- InGaZnO₄ (amorphous, quench rate = 3 K/ps), Zn atom (bonded to 5 O at 2.00 to 2.27 Å), no defects, quench #4: r2SCAN with semicore states (remark: such values missed their lab check; a learned potential made the glass) ⁶⁷Zn quadrupole coupling C_Q (eQV_zz/h) -22.5 MHz
- amorphous InGaZnO_x (In/Ga/Zn molar ratio 1/1/2), Zn atom (bonded to 5 O at 2.00 to 2.27 Å), no defects, quench #4: HSE06 on r2SCAN geometries (remark: such values missed their lab check; a learned potential made the glass) ⁶⁷Zn quadrupole coupling C_Q (eQV_zz/h) -13.4 MHz
- non-crystalline In-Zn oxide of metal composition In:Zn = 1:1, Zn atom (bonded to 4 O at 1.91 to 2.06 Å), no defects, quench #2: r²SCAN (remark: such values missed their lab check; a learned potential made the glass) ⁶⁷Zn quadrupole coupling C_Q (eQV_zz/h) -12.9 MHz, quadrupolar asymmetry parameter ηQ 0.75
- amorphous InGaZnO_x (In/Ga/Zn molar ratio 1/3/6), Zn atom (bonded to 3 O; to 4 O without the defect; 2.36 Å from the defect) at interstitial H (charge -1; as a hydroxyl; nearest metals Ga at 2.3 Å, Zn at 2.4 Å, Zn at 2.5 Å, Zn at 2.6 Å and Zn at 2.6 Å): LAK on r2SCAN geometries (remark: such values missed their lab check; a learned potential made the glass; metals trap two of the electrons, and in HSE06 such forms are almost never as stable as charge +1; includes a lasting rearrangement of the glass) ⁶⁷Zn quadrupole coupling C_Q (eQV_zz/h) 10.0 MHz